Calculated properties

- Au in No. 225, freestanding NW (wire axis ∥ [110], D = 2.3 nm), 69 atoms per unit cell, T = 300 K, transport along the wire axis: PBEsol on rescaled r²SCAN geometries (remark: not checked against measurements) conductance in the ballistic limit (Fermi energy shifted by -0.2 eV) 45.3 G₀, conductance in the ballistic limit (Fermi energy shifted by -0.1 eV) 46.3 G₀, conductance in the ballistic limit (Fermi energy shifted by +0.1 eV) 49.3 G₀, conductance in the ballistic limit (Fermi energy shifted by +0.2 eV) 49.1 G₀